Calculated properties

| Compound | System | Method | Remark | Co 2p3/2 BE (vs. E$_{F}$, one-point calibration to experiment) [eV] |
|---|---|---|---|---|
| pristine Co(0001) | surface Co atom (bonded to 9 Co, and to 2 C of the adsorbate; 0.2 Å above the adsorbate-free surface's top heavy atom; one of 2 alike) beside intact adsorbed benzotriazole, adsorption density 1.19 nm⁻² | RPBE ΔSCF on r²SCAN+rVV10 geometries | its lab check passed, but had no case like this; its calibration, in a metal, may not carry over; about the mean of a spin-split line | 778.15 |
| pristine Mo(110) | Co atom (bonded to 5 C, and to 4 Mo of the surface) of intact adsorbed CoCp2, adsorption density 0.89 nm⁻² | r²SCAN ΔSCF on r²SCAN+rVV10 geometries | its lab check passed, but had no case like this; partly dissociated, with a bond stretched by over 18%; its calibration, in a metal, may not carry over; less sure for a transition metal in a compound | 778.59 |